Relaxed structures from a DFT study of Cd on Ga's site at the perfect basal screw dislocation in GaN (P63mc)

They can include metastable forms and reference structures, such as a clean host or a free molecule. Learned potentials proposed many of the starting structures, and made any amorphous part.

The defect in the dipole's cell (CdGa287N288, charge -1), relaxed in r2SCAN:
576
Lattice="16.6421 -15.5336 1.5917 16.5744 15.5336 -1.592 0 0 12.7345" pbc="T T T"
N 23.267 7.45 -0.696
Ga 10.366 8.076 -0.618
N 12.208 7.445 -0.471
Ga 21.432 8.093 -0.524
N 21.435 10.048 -0.499
Ga 12.212 10.665 -0.478
N 21.433 4.875 -0.423
Ga 12.219 5.497 -0.417
N 17.735 7.459 -0.412
Ga 15.896 8.091 -0.399
N 15.899 10.041 -0.398
Ga 17.737 10.68 -0.397
Ga 21.418 2.912 -0.277
N 15.901 4.867 -0.317
Ga 17.739 5.507 -0.332
N 17.735 12.631 -0.32
Ga 15.894 13.266 -0.292
N 12.202 2.262 -0.185
Ga 15.893 2.917 -0.152
N 17.721 2.28 -0.146
N 15.913 -0.317 0.139
Ga 17.741 0.333 0.117
N 21.453 -0.325 0.198
Ga 12.238 0.317 0.179
N 3.862 2.273 0.21
Ga 29.744 2.91 0.199
N 17.763 -2.905 0.324
Ga 15.927 -2.266 0.297
N 12.244 -2.917 0.387
Ga 21.467 -2.276 0.418
N 10.427 -0.324 0.376
Ga 23.277 0.325 0.357
N 26.025 2.244 0.365
Ga 10.412 -2.269 0.529
N 10.405 -5.496 0.649
Ga 7.609 2.902 0.563
N 7.612 4.85 0.614
Ga 26.054 5.486 0.62
Ga 23.308 -4.863 0.673
N 23.294 -2.923 0.669
Ga 6.701 -4.849 0.932
Ga 24.203 8.085 0.873
N 27.018 -5.513 0.958
N 6.69 -2.893 0.961
Ga 24.228 2.895 0.992
N 24.223 4.851 0.961
Ga 9.443 5.486 0.968
N 9.431 7.436 0.96
Ga 27.028 -2.279 1.087
N 20.5 7.461 1.081
Ga 13.133 8.085 1.129
N 13.138 10.032 1.12
Ga 20.504 10.679 1.109
N 28.864 -2.924 1.218
Ga 4.854 -2.272 1.173
N 9.391 2.247 1.243
N 13.144 4.859 1.199
Ga 20.504 5.507 1.171
N 14.973 7.453 1.193
Ga 18.661 8.093 1.172
N 18.664 10.045 1.185
Ga 14.974 10.675 1.196
N 27.068 -0.338 1.276
Ga 6.644 0.349 1.316
N 18.663 4.874 1.265
Ga 14.98 5.503 1.262
N 14.977 12.624 1.286
Ga 18.659 13.267 1.279
N 4.839 -0.321 1.391
Ga 28.862 0.316 1.438
N 20.47 2.273 1.363
Ga 13.133 2.912 1.396
Ga 18.65 2.921 1.421
N 32.538 -0.318 1.465
Ga 1.149 0.327 1.485
N 14.964 2.272 1.456
N 15.007 -13.263 1.728
N 18.681 -0.315 1.727
Ga 14.992 0.324 1.711
Ga 20.512 0.336 1.737
Ga 18.681 -12.613 1.754
N 13.168 -0.323 1.787
N 28.823 2.264 1.786
Ga 4.795 2.924 1.841
N 18.699 -10.664 1.913
Ga 15.016 -10.031 1.921
N 15.004 -2.909 1.905
Ga 18.692 -2.265 1.905
N 13.183 -10.674 1.986
Ga 20.535 -10.023 2.001
N 15.01 -8.081 1.992
Ga 18.696 -7.438 2.009
N 18.697 -5.49 1.999
Ga 15.009 -4.858 1.992
N 20.527 -2.904 2.013
Ga 13.168 -2.272 1.952
Ga 9.443 0.318 1.958
N 6.59 2.24 2.026
Ga 26.99 2.904 1.952
N 20.534 -8.077 2.099
Ga 13.169 -7.448 2.058
N 13.172 -5.499 2.072
Ga 20.539 -4.853 2.074
N 24.302 -0.323 2.095
N 9.466 -8.09 2.228
N 9.462 -2.905 2.162
N 26.999 4.854 2.174
Ga 6.663 5.487 2.196
Ga 24.237 -7.454 2.31
N 24.245 -5.505 2.285
Ga 9.472 -4.856 2.253
Ga 24.25 -2.261 2.263
N 7.635 -5.491 2.502
Ga 26.081 -4.863 2.533
Ga 7.639 -2.257 2.543
N 23.269 7.445 2.484
N 26.075 -2.918 2.634
N 10.386 4.848 2.6
Ga 23.273 5.485 2.563
Ga 10.364 8.082 2.566
N 23.2 2.237 2.724
N 12.205 7.448 2.713
Ga 21.432 8.089 2.658
N 21.436 10.045 2.684
Ga 12.208 10.67 2.706
N 3.922 -2.901 2.765
Ga 29.779 -2.272 2.837
N 7.686 -0.313 2.756
Ga 10.376 2.906 2.833
N 21.429 4.877 2.762
Ga 12.217 5.499 2.767
N 17.735 7.459 2.771
Ga 15.896 8.091 2.784
N 15.9 10.041 2.786
Ga 17.738 10.68 2.786
Ga 26.052 0.312 2.863
Ga 21.408 2.92 2.916
N 15.902 4.866 2.866
Ga 17.74 5.508 2.851
N 17.737 12.63 2.863
Ga 15.897 13.266 2.892
N 2.081 -0.316 3.05
N 29.793 -0.324 3.014
Ga 3.903 0.338 3.032
N 12.2 2.262 2.998
N 17.72 2.276 3.035
Ga 15.891 2.916 3.032
Ga 31.612 0.322 3.078
N 17.76 -13.26 3.324
Ga 15.927 -12.619 3.335
N 15.923 -0.317 3.316
Ga 17.755 0.329 3.291
N 21.44 -0.319 3.385
Ga 12.235 0.317 3.362
N 3.862 2.273 3.393
Ga 29.747 2.911 3.386
N 15.941 -10.669 3.499
Ga 17.775 -10.026 3.51
N 17.764 -2.904 3.504
Ga 15.928 -2.267 3.479
Ga 23.252 0.347 3.513
N 26.007 2.251 3.538
N 21.464 -10.661 3.594
Ga 12.254 -10.035 3.601
N 17.772 -8.077 3.593
Ga 15.933 -7.442 3.583
N 15.933 -5.493 3.585
Ga 17.773 -4.852 3.581
N 12.243 -2.918 3.57
Ga 21.461 -2.269 3.605
N 10.425 -0.324 3.559
N 12.242 -8.083 3.657
Ga 21.465 -7.443 3.705
N 21.468 -5.494 3.683
Ga 12.244 -4.866 3.669
Ga 10.412 -2.268 3.712
Ga 7.609 2.902 3.747
Ga 10.399 -7.452 3.806
N 10.404 -5.498 3.831
N 23.293 -2.902 3.834
N 7.613 4.85 3.798
Ga 26.053 5.49 3.804
N 23.301 -8.096 3.879
Ga 23.308 -4.85 3.852
N 27.012 -5.503 4.139
Ga 6.7 -4.848 4.115
N 6.69 -2.892 4.145
N 24.222 4.859 4.142
N 9.43 7.439 4.142
Ga 24.203 8.088 4.054
Ga 24.214 2.904 4.192
Ga 9.443 5.489 4.152
Ga 27.017 -2.265 4.269
N 20.498 7.463 4.263
Ga 13.132 8.087 4.312
N 13.137 10.034 4.302
Ga 20.504 10.68 4.292
N 28.854 -2.919 4.401
Ga 4.854 -2.271 4.356
N 27.034 -0.325 4.444
N 9.391 2.246 4.428
N 13.143 4.86 4.382
N 18.66 4.875 4.448
Ga 14.979 5.504 4.444
Ga 20.5 5.511 4.356
N 14.972 7.454 4.375
Ga 18.66 8.095 4.355
N 18.664 10.046 4.369
Ga 14.974 10.676 4.379
Ga 6.645 0.349 4.5
N 20.463 2.277 4.548
N 14.977 12.624 4.468
Ga 18.659 13.268 4.462
N 4.839 -0.32 4.574
N 32.547 -0.319 4.647
Ga 28.843 0.316 4.619
N 14.962 2.272 4.637
Ga 13.132 2.913 4.579
Ga 18.645 2.921 4.606
Ga 1.154 0.328 4.668
N 15.009 -13.263 4.913
Ga 18.681 -12.613 4.937
N 18.677 -0.315 4.907
Ga 14.992 0.323 4.888
Ga 20.507 0.339 4.929
N 13.167 -0.323 4.967
N 28.817 2.265 4.967
Ga 4.795 2.926 5.025
N 18.699 -10.664 5.096
Ga 15.017 -10.031 5.104
N 15.004 -2.91 5.085
Ga 13.168 -2.272 5.134
Ga 18.689 -2.264 5.089
Ga 9.444 0.318 5.143
Ga 26.983 2.902 5.134
N 13.185 -10.673 5.169
Ga 20.535 -10.023 5.183
N 15.01 -8.08 5.175
Ga 13.169 -7.447 5.241
Ga 18.696 -7.439 5.192
N 18.697 -5.491 5.182
Ga 15.009 -4.858 5.174
N 20.523 -2.903 5.193
N 24.275 -0.306 5.209
N 6.59 2.24 5.21
N 20.533 -8.078 5.28
N 13.171 -5.498 5.255
Ga 20.538 -4.852 5.258
N 9.462 -2.904 5.345
N 9.466 -8.086 5.411
Ga 9.473 -4.855 5.435
Ga 24.239 -2.244 5.438
N 27 4.855 5.355
Ga 6.664 5.489 5.38
Ga 24.235 -7.449 5.493
N 24.242 -5.499 5.464
N 7.635 -5.488 5.684
Ga 26.077 -4.851 5.716
Ga 7.64 -2.257 5.727
Ga 23.27 5.505 5.74
N 23.266 7.461 5.664
Ga 10.363 8.086 5.748
N 26.067 -2.905 5.817
N 10.387 4.849 5.783
Ga 21.429 8.097 5.84
N 3.922 -2.9 5.947
N 7.686 -0.313 5.94
N 23.202 2.253 5.889
N 21.427 4.884 5.945
N 12.204 7.449 5.896
N 21.434 10.051 5.867
Ga 12.208 10.671 5.888
Ga 29.779 -2.269 6.018
Ga 10.376 2.906 6.017
N 15.898 4.867 6.048
Ga 12.218 5.5 5.951
Ga 17.736 5.509 6.034
N 17.734 7.461 5.954
Ga 15.895 8.092 5.967
N 15.899 10.042 5.968
Ga 17.737 10.681 5.969
N 17.736 12.632 6.046
Ga 26.025 0.308 6.062
Ga 21.407 2.925 6.099
Ga 15.897 13.267 6.075
N 2.082 -0.316 6.234
N 29.801 -0.322 6.183
Ga 3.904 0.339 6.216
N 12.202 2.262 6.182
N 17.712 2.277 6.216
Ga 15.887 2.917 6.214
Ga 31.617 0.324 6.255
N 17.762 -13.259 6.508
Ga 15.93 -12.618 6.518
N 15.909 -0.318 6.494
Ga 12.238 0.317 6.545
Ga 17.739 0.329 6.467
N 21.438 -0.314 6.564
N 3.863 2.274 6.577
Ga 29.746 2.915 6.565
N 15.941 -10.668 6.683
Ga 17.775 -10.026 6.694
N 17.76 -2.907 6.685
Ga 15.926 -2.267 6.661
N 10.427 -0.324 6.743
Ga 23.259 0.359 6.687
N 26.002 2.259 6.717
N 21.464 -10.659 6.777
Ga 12.253 -10.034 6.783
N 12.243 -8.081 6.84
N 17.772 -8.078 6.776
Ga 15.932 -7.442 6.767
N 15.932 -5.494 6.768
Ga 17.772 -4.854 6.764
N 12.245 -2.917 6.753
Ga 21.456 -2.264 6.788
Ga 21.466 -7.446 6.886
N 21.468 -5.501 6.862
Ga 12.245 -4.864 6.852
Ga 10.412 -2.269 6.896
Ga 7.609 2.902 6.931
Ga 10.401 -7.445 6.987
N 10.405 -5.493 7.014
Ga 23.304 -4.846 7.031
N 23.284 -2.902 7.006
N 7.612 4.849 6.981
Ga 26.058 5.505 6.982
N 23.303 -8.094 7.063
Ga 24.202 8.085 7.24
N 27.011 -5.499 7.319
Ga 6.701 -4.848 7.299
N 6.69 -2.892 7.329
N 24.231 4.904 7.305
Ga 9.442 5.49 7.334
N 9.429 7.44 7.323
Ga 24.207 2.951 7.352
N 20.496 7.473 7.445
Ga 4.854 -2.272 7.54
Ga 27.02 -2.255 7.451
Ga 20.494 5.522 7.535
Ga 13.133 8.087 7.495
Ga 18.658 8.098 7.539
N 13.138 10.034 7.484
Ga 20.503 10.679 7.477
N 28.857 -2.919 7.582
N 27.086 -0.318 7.605
N 9.392 2.246 7.611
N 13.144 4.859 7.565
N 18.656 4.876 7.629
Ga 14.98 5.503 7.629
N 14.973 7.454 7.559
N 18.662 10.049 7.553
Ga 14.974 10.677 7.562
Ga 18.658 13.267 7.646
Ga 6.645 0.349 7.684
N 20.453 2.274 7.722
N 14.978 12.625 7.65
N 4.839 -0.32 7.759
N 32.545 -0.317 7.83
Ga 28.872 0.324 7.794
N 14.964 2.271 7.823
Ga 13.134 2.912 7.764
Ga 18.641 2.921 7.785
Ga 1.153 0.329 7.852
N 15.008 -13.261 8.095
Ga 18.682 -12.612 8.122
N 18.642 -0.318 8.072
Ga 14.996 0.322 8.074
Ga 20.48 0.33 8.106
N 28.822 2.271 8.148
N 13.17 -0.322 8.152
N 24.393 -0.326 8.234
Ga 4.795 2.925 8.209
N 18.7 -10.663 8.28
Ga 15.017 -10.03 8.288
N 15.006 -2.909 8.271
Ga 13.17 -2.271 8.319
Ga 18.689 -2.264 8.268
Ga 9.445 0.318 8.326
Ga 26.984 2.909 8.307
N 13.184 -10.67 8.351
Ga 20.536 -10.021 8.368
N 15.011 -8.08 8.359
Ga 13.17 -7.446 8.425
Ga 18.694 -7.442 8.376
N 13.172 -5.497 8.439
N 18.691 -5.497 8.365
Ga 15.01 -4.858 8.358
Ga 20.535 -4.864 8.434
N 20.514 -2.93 8.361
N 6.59 2.24 8.394
N 20.535 -8.075 8.466
N 9.463 -2.904 8.529
N 26.998 4.859 8.537
N 9.471 -8.074 8.593
N 24.241 -5.492 8.647
Ga 9.472 -4.856 8.62
Ga 24.244 -2.219 8.595
Ga 6.663 5.489 8.562
Ga 24.234 -7.443 8.676
N 7.635 -5.489 8.869
Ga 26.078 -4.847 8.898
Ga 7.64 -2.257 8.911
Ga 23.27 5.483 8.926
N 23.268 7.45 8.852
Ga 10.366 8.08 8.928
N 26.072 -2.904 8.998
N 23.22 2.433 8.981
N 10.386 4.849 8.966
Ga 21.431 8.09 9.026
N 3.922 -2.9 9.132
N 7.687 -0.313 9.124
N 21.411 4.911 9.126
Ga 12.219 5.498 9.134
N 12.207 7.446 9.079
N 17.736 7.461 9.138
N 21.435 10.047 9.052
Ga 12.209 10.671 9.07
Ga 29.78 -2.269 9.199
Ga 26.046 0.32 9.181
Ga 10.376 2.907 9.2
Ga 21.412 2.947 9.25
N 15.901 4.866 9.233
Ga 17.74 5.508 9.219
Ga 15.896 8.092 9.151
N 15.899 10.042 9.152
Ga 17.737 10.681 9.154
N 17.735 12.632 9.23
Ga 15.895 13.267 9.259
N 2.081 -0.316 9.418
N 29.802 -0.321 9.371
Ga 3.903 0.338 9.4
Ga 31.618 0.324 9.442
N 12.202 2.262 9.365
N 17.72 2.275 9.405
Ga 15.893 2.914 9.4
N 17.761 -13.259 9.691
Ga 15.928 -12.618 9.702
N 21.253 -0.387 9.721
N 15.916 -0.317 9.684
Ga 12.238 0.317 9.729
Ga 17.75 0.324 9.657
Ga 15.93 -2.266 9.847
N 3.862 2.273 9.761
Ga 29.745 2.914 9.75
N 15.94 -10.668 9.866
Ga 17.775 -10.026 9.878
Ga 17.774 -4.852 9.948
N 12.245 -2.916 9.937
N 17.766 -2.904 9.873
N 10.427 -0.325 9.927
N 26.018 2.256 9.899
N 21.464 -10.66 9.961
Ga 12.253 -10.034 9.967
N 12.244 -8.08 10.024
N 17.771 -8.079 9.961
Ga 15.933 -7.442 9.951
N 15.933 -5.492 9.952
N 21.471 -5.489 10.049
Ga 12.245 -4.864 10.037
Ga 21.433 -2.275 9.961
Cd 23.271 0.353 10.027
Ga 21.468 -7.438 10.072
Ga 10.412 -2.269 10.08
Ga 7.609 2.902 10.114
N 23.302 -8.094 10.244
Ga 10.403 -7.444 10.173
N 10.406 -5.492 10.2
Ga 23.31 -4.825 10.213
N 23.3 -2.866 10.201
N 7.612 4.85 10.164
Ga 26.058 5.498 10.171
Ga 24.202 8.083 10.423
N 27.016 -5.508 10.496
Ga 6.7 -4.85 10.483
N 6.69 -2.893 10.512
Ga 24.226 2.93 10.495
N 24.23 4.886 10.517
Ga 9.442 5.489 10.518
N 9.431 7.44 10.508
Ga 27.02 -2.264 10.63
N 20.497 7.47 10.636
Ga 4.854 -2.272 10.724
N 13.145 4.858 10.749
Ga 20.499 5.517 10.726
N 14.974 7.453 10.743
Ga 13.133 8.086 10.678
Ga 18.659 8.096 10.724
N 13.137 10.033 10.668
N 18.662 10.048 10.736
Ga 14.973 10.676 10.746
Ga 20.504 10.679 10.66
N 28.86 -2.918 10.764
N 27.049 -0.321 10.778
N 9.391 2.246 10.794
N 18.66 4.875 10.817
Ga 14.981 5.503 10.812
N 14.977 12.625 10.835
Ga 18.658 13.267 10.83
N 4.839 -0.32 10.943
Ga 6.645 0.349 10.868
N 20.478 2.279 10.905
Ga 13.134 2.911 10.947
N 32.543 -0.318 11.017
Ga 1.151 0.328 11.037
Ga 28.852 0.318 10.971
N 14.965 2.271 11.008
Ga 18.655 2.92 10.97
N 15.008 -13.261 11.279
Ga 18.681 -12.613 11.305
N 13.17 -0.322 11.337
N 18.646 -0.313 11.294
Ga 14.996 0.322 11.26
Ga 20.482 0.331 11.279
N 28.819 2.265 11.333
Ga 4.795 2.925 11.392
N 13.183 -10.671 11.536
N 18.699 -10.663 11.464
Ga 15.016 -10.03 11.472
N 15.011 -8.08 11.543
N 18.695 -5.494 11.549
Ga 15.01 -4.858 11.542
N 15.006 -2.909 11.455
Ga 13.17 -2.271 11.503
Ga 18.69 -2.261 11.459
Ga 9.444 0.318 11.509
Ga 26.981 2.897 11.498
Ga 20.535 -10.021 11.55
N 20.535 -8.076 11.647
Ga 13.169 -7.447 11.61
Ga 18.695 -7.44 11.56
N 13.172 -5.498 11.623
Ga 20.537 -4.858 11.627
N 20.521 -2.916 11.571
N 6.59 2.24 11.577
N 9.462 -2.905 11.713
N 26.999 4.85 11.724
Ga 6.664 5.488 11.746
N 9.47 -8.08 11.778
N 24.244 -5.495 11.828
Ga 9.472 -4.857 11.805
Ga 24.277 -2.295 11.844
N 24.424 -0.403 11.815
Ga 24.235 -7.446 11.857
N 7.635 -5.491 12.053
Ga 26.092 -4.875 12.082
Ga 7.64 -2.257 12.094
N 10.387 4.848 12.15
Ga 23.274 5.491 12.117
N 26.105 -2.943 12.187
N 3.921 -2.901 12.316
N 7.687 -0.313 12.308
N 23.211 2.221 12.266
Ga 29.777 -2.271 12.383
Ga 26.101 0.292 12.433
Ga 10.376 2.906 12.383
N 2.08 -0.316 12.602
N 29.787 -0.323 12.554
Ga 3.902 0.338 12.583
Ga 31.609 0.322 12.624
N 17.761 -13.259 12.875
Ga 15.928 -12.618 12.886
N 15.941 -10.669 13.05
N 21.464 -10.659 13.144
Ga 17.775 -10.026 13.062
N 17.772 -8.077 13.145
Ga 15.933 -7.442 13.135
N 15.933 -5.493 13.136
Ga 17.773 -4.853 13.132
Ga 12.253 -10.037 13.152
N 12.242 -8.083 13.208
N 21.467 -5.5 13.236
Ga 12.245 -4.865 13.22
Ga 21.464 -7.446 13.256
N 23.303 -8.094 13.428
Ga 10.4 -7.449 13.358
